Within r²SCAN+U, orthorhombic manganese tetraborate [Pmn21, #31] is found to have a magnetic moment of 0.0 μ_B/atom.
Within r²SCAN+rVV10, monoclinic Fe2CuAuP2 [Pm, #6] is found to have a magnetic moment of 0.0 μ_B/atom.
monoclinic Cs2Ba3Bi4 [P21/c, #14] was studied in r²SCAN+rVV10, where its magnetic moment equals 0.0 μ_B/atom.
Within DFT-r2SCAN, rhombohedral CuBeSCl [R3m, #160] is found to have a magnetic moment of 0.0 μ_B/atom.
Within r²SCAN+rVV10, CaNbSe3 [R-3] is found to have a magnetic moment of 0.2 μ_B/atom.
Within r²SCAN+rVV10, Rb3S2F [R-3c] is found to have a magnetic moment of 0.0 μ_B/atom.
Within DFT-r2SCAN, monoclinic In3O4 [P21/c, #14] is found to have a magnetic moment of 0.0 μ_B/atom.
monoclinic YSnVS5 [Pm, #6] was studied in r²SCAN+rVV10 (remark: the magnetic order is undecided), where its magnetic moment equals 0.2 μ_B/atom.
cubic LiLuPtSn [F-43m, #216] was studied in r²SCAN+rVV10, where its magnetic moment equals 0.0 μ_B/atom.
rhombohedral VPt2Sb3 [R-3, #148] was studied in r²SCAN+rVV10 (remark: the magnetic order is undecided), where its magnetic moment equals 0.5 μ_B/atom.
Within r²SCAN+rVV10, CuWNO6 [P-1] (remark: the magnetic order is undecided) is found to have a magnetic moment of 0.1 μ_B/atom.
Within DFT-r2SCAN, NbPt3Si [P4/mbm] is found to have a magnetic moment of 0.0 μ_B/atom.
orthorhombic Cr8B [Cmcm, #63] was studied in DFT-r2SCAN, where its magnetic moment equals 0.0 μ_B/atom.
Within DFT-r2SCAN, hexagonal Sc7N [P63/mmc, #194] (remark: the magnetic order is undecided) is found to have a magnetic moment of 0.0 μ_B/atom.
tetragonal Ni6GaAl [P4/mmm, #123] was studied in DFT-r2SCAN, where its magnetic moment equals 0.2 μ_B/atom.
Within DFT-r2SCAN, orthorhombic V3PdAu2 [Pmmn, #59] (remark: the magnetic order is undecided) is found to have a magnetic moment of 0.0 μ_B/atom.
rhombohedral Hf3Te5 [R-3m, #166] was studied in r²SCAN+rVV10, where its magnetic moment equals 0.0 μ_B/atom.
monoclinic YAl3S6 [C2/c, #15] was studied in DFT-r2SCAN, where its magnetic moment equals 0.0 μ_B/atom.
orthorhombic Cs2LiGaI6 [Imm2, #44] was studied in r²SCAN+rVV10, where its magnetic moment equals 0.0 μ_B/atom.
Within DFT-r2SCAN, orthorhombic GeIr2O5 [Cmcm, #63] is found to have a magnetic moment of 0.0 μ_B/atom.
Within DFT-r2SCAN, NiCoO2 [R-3m] is found to have a magnetic moment of 0.2 μ_B/atom.
Within r²SCAN+U, tetragonal LiV2F6 [P42/mnm, #136] is found to have a magnetic moment of 0.6 μ_B/atom.
Within DFT-r2SCAN, orthorhombic dititanium oxide [Pnnm, #58] is found to have a magnetic moment of 0.0 μ_B/atom.
tetragonal calcium carbide [P42/mnm, #136] was studied in DFT-r2SCAN, where its magnetic moment equals 0.0 μ_B/atom.